DFT results

PBEsol ΔSCF on r²SCAN+rVV10 geometries gives a surface Ga atom (bonded to 3 O, and to Cl of the adsorbate; 1.1 Å below the adsorbate-free surface's top heavy atom) beside reacted Si2Cl6 (split into Cl5Si2 (on O and Zn) and Cl (on Ga)) on bare amorphous InGaZnO4 (coverage 0.86 per nm²) (remark: its lab check passed, but had no case like this; one small patch, and a learned potential made the glass; its calibration, in a metal, may not carry over; other products may be lower) a core-level Ga 2p3/2 binding energy (from the vacuum level of the adsorbate-free surface, calibrated to one measured line) of 1123.48 eV.